Calculated properties

Formula; Space group; System; experiment; Theory; Electron work function [eV]
NiTi; -; (010) film, about 10 Å thick; -; rev-vdW-DF2; 4.55
MgAg3; -; (100)-oriented film, thickness ≈ 8 Å, Cd substituted for the outermost Mg; -; DFT (LDA); 4.64
CuAl3; R-3m; (11-20) surface, 8.5 Å film; -; DFT-PBE; 3.99
(001) rock salt NbC surface; -; 11.2 Å thick film; NbC (Fm-3m): work function 4.02 eV (298 K); DFT-PBEsol; 3.77
(110) MgLu2Ga surface; Fm-3m, #225; 7.5 Å thick film; -; DFT-PBEsol; 3.91
(001) orthorhombic Co2P surface; -; 6.5 Å thick film; -; DFT-PBEsol; 4.93
(10-10) TaN surface; P63/mmc, #194; 10.0 Å thick film; TaN (phase not stated): work function 4.3 eV (film, approximate, gate metal); r2SCAN+rVV10; 4.44
(11-20) Ge6SiC surface; P3m1, #156; 9.6 Å thick film; -; DFT-PBE; 4.41